First-principles data

rock salt AlN with Cr on 16.7% of the cation sites, stress-free, one quasi-random Al40Cr8N48 cell / GGA-PBEsol (remark: the same calculation in r2SCAN+rVV10 missed its lab check; an electronic state is unsure) / total energy relative to the wurtzite structure -8.8 meV per formula unit